First-principles data

strontium samarium oxide (space group Fd-3m, #227) by the study of doping limits (r2SCAN, against HSE06's band edges) -> n-type doping limit below the conduction-band bottom 0.21 eV, p-type doping limit above the valence-band top 1.46 eV
AgCdInS3 (space group Cm, #8) by the study of doping limits (r2SCAN, against HSE06's band edges) -> n-type doping limit below the conduction-band bottom -0.03 eV, p-type doping limit above the valence-band top 0.33 eV
ErO4Pa (space group P4/mmm, #123) by the study of doping limits (r2SCAN, against HSE06's band edges) -> n-type doping limit below the conduction-band bottom -0.14 eV, p-type doping limit above the valence-band top 1.46 eV
As2In2Sr (space group P6_3/mmc, #194) by the study of doping limits (r2SCAN, against HSE06's band edges) -> n-type doping limit below the conduction-band bottom -0.61 eV, p-type doping limit above the valence-band top -1.11 eV, higher doping limit -0.61 eV